First-principles data

HoScS3 [R32] / TASK (remark: 4f levels left out) / calculated E_gap 2.9 eV
hexagonal SrTh2O4(O2) [P6_3/mmc, no. 194] / DD-r²SCANH with spin-orbit coupling / calculated E_gap 6.4 eV
TiWB2 [Amm2] / PBE / calculated E_gap 0.0 eV
rhombohedral RbAgPd2F6 [R32, no. 155] / HSE06 / calculated E_gap 3.7 eV
monoclinic KPd2Br5 [C2/c, no. 15] / HSE06 / calculated E_gap 1.6 eV
monoclinic NH2Cl3 [P2_1/m, no. 11] / r²SCAN+D4 / calculated E_gap 2.6 eV
SrZrN2 [R-3m], start: r²SCAN / GW (G0W0 from r²SCAN) / calculated E_gap 1.1 eV
orthorhombic La3Zn11 [Immm, no. 71] / r2SCAN / calculated E_gap 0.0 eV